Simulation summary

We ran DFT (r2SCAN) on Sn_Al at the Σ3 (112)[1-10] STGB in CsCl-type IrAl (one solute atom per 0.88 nm²) (remark: not checked against measurements) and found that its segregation energy from a substitutional site in bulk IrAl (negative if bound) (most stable site) is -1.01 eV.